- clean, dimerized Si0.5Ge0.5(100) with p(2x2) dimer buckling, Hf atom (bonded to 3 N and 5 C, and to Ge of the surface) of intact adsorbed HfCp(NMe2)3, coverage 0.82 per nm²: r²SCAN ΔSCF on r²SCAN+rVV10 geometries (remark: its lab check passed, but had no case like this; one random arrangement of the alloy; partly dissociated, with a bond stretched by over 18%; its calibration, in a metal, may not carry over; at best metastable, as a reacted form is lower; less sure for a transition metal in a compound) Hf 4f7/2 core-level binding energy (CLBE, from the surface's pre-adsorption vacuum level, aligned to one measured peak) 20.82 eV
- dicobalt hexacarbonyl tert-butylacetylene adsorbed on bare RuAl(110), coverage 1.00 per nm², intact: vdW-DF2 (remark: the same calculation in r2SCAN+rVV10 missed its lab check; partly dissociated, with a bond stretched by over 18%; at best metastable, as a reacted form is lower in r2SCAN+rVV10) adsorption energy, defined as E(adsorbate/surface) − E(surface) − E(free adsorbate) -2.40 eV
- threefold-coordinated Si atom with one dangling bond and three C neighbours, near the interface between SiO2 and 4H-SiC(11-20), 0.8 Å into the 4H-SiC from interface 1, total charge +1, reaction: Si-H + H in a bond of the channel → bare Si + H2: r²SCAN + harmonic transition-state theory (remark: one path at one site in one model; the bonds that change differ from those named; the H2 is bound to the site; may include a change elsewhere in the stack; only H's modes are counted; no tunnelling; the same calculation in HSE06 missed its lab check) deuterium kinetic isotope effect (k_H/k_D) on the forward rate constant at 125 °C 3.7, deuterium kinetic isotope effect (k_H/k_D) on the forward rate constant at 400 °C 2.3, hydrogen-to-deuterium isotope effect on the backward reaction rate at 125 °C 2.2, hydrogen-to-deuterium isotope effect on the backward reaction rate at 400 °C 2.0
- PtS2 monolayer on a polar CuInP2S6 monolayer, √3×√3 on 1×1 cells, rotated by 30°, the polar layer strained to fit, the polar layer's dipole away from PtS2, which lies on its side without the Cu: optB86b-vdW (remark: not checked against measurements; this method probably binds layers somewhat too strongly) interlayer binding energy 21.08 meV Å⁻²
- MgZnO2 (Pmc21) with Ge on 3.12% of the Zn sites (6.6×10²⁰ cm⁻³), ordered alloy, periodic array of neutral dopants, at the undoped r2SCAN lattice, site symmetry m, no spin-orbit coupling: TASK on r²SCAN geometries (remark: not checked against measurements; another form is close in energy, and other methods may prefer it) conduction-band velocity normalised to the undoped value, after correction for supercell folding, at the energy to which one electron per dopant would fill the band 0.95, spectral weight retained by the unfolded CB at the energy that one electron per dopant would fill it to 89 %, projection of the conduction band onto Ge atoms at the Fermi energy for one electron per dopant atom 1.7 %, host CB weight on the substitution site before doping (at E_F for one electron per dopant) 1.1 %
- alpha-quartz silica (P3221), V_{Si}–P_{Si} center, net spin 0 μB at charge -1 and 1 μB at charge -2: r2SCAN (remark: a lower electronic state was found; one charge is never the lowest (negative U); one vibration describes it poorly; from an extrapolated curve; such barriers missed their lab check, and real ones can be far lower) Marcus barrier for electron capture in charge state -1 0.04 eV
- ordered Mg0.125Zn0.875Se (F-43m), Ru_{Zn} center, an ordered alloy, on the 4b site with 4 Se neighbours at a mean 2.47 Å: r²SCAN with HSE06 band edges 0–0 transition energy for hole capture starting from charge state -1 1.86 eV, lattice relaxation energy for hole capture by the -1 charge state 0.16 eV, emission bandwidth at 300 K for hole capture by a center of charge -1 0.22 eV
- bond-breaking step H2O* → OH* + hydrogen adatom on ruthenium (0001) with a preadsorbed C2H5 density of 5.9 nm⁻², 1.02 nm² cell: optB88-vdW//rev-vdW-DF2 (remark: the same calculation in rev-vdW-DF2 missed its lab check on clean surfaces' barriers) barrier height from the adsorbed reactant to the transition state 0.70 eV, reverse barrier height, E_b,rev, from products at infinite separation on the surface 1.08 eV, apparent activation energy relative to the gas-phase reactant 0.46 eV